compound	space group	case	method	result
Ir2Al3	P-3m1	193Ir Mössbauer spectrum	r²SCAN	isomer shift against Ir metal (Ir) 0.50 mm/s
orthorhombic Pr2O5C	Cmcm	-	r²SCAN	hole mass (along c) 1.3 m_e; hole mass (along b) 2.3 m_e; hole mass (along a) 2.9 m_e
monoclinic PuO2H	P2_1/m	-	r²SCAN	electron mass (along b) 8.8 m_e
orthorhombic In4PdNiBa2	Amm2	-	r²SCAN	absorption of a small sphere in water (400 to 700 nm) 21 μm²/μm³; absorption of a small sphere in water (700 to 1350 nm) 7.3 μm²/μm³